First-principles data

When a short-circuited metal-insulator-metal stack (metal: W(110), insulator: wurtzite Al0.67Sc0.33N(0001)) (10 cation planes thick, ordered alloy with zigzag chains of the rarer cation, bcc W strained to fit the film, abrupt single-domain model, at the interface that the polarization points toward) is calculated with r2SCAN+rVV10 (remark: not checked against measurements), the N(film)–W(electrode) contacts per unit interface area is 1.2 per nm², the minimum N(film)–W(electrode) interatomic distance d_min is 2.68 Å, the average N(film)–W(electrode) bond length is 2.68 Å, the Al(film)–W(electrode) contacts per unit interface area is 19.3 per nm², the minimum Al(film)–W(electrode) interatomic distance d_min is 2.75 Å and the average Al(film)–W(electrode) bond length is 3.03 Å.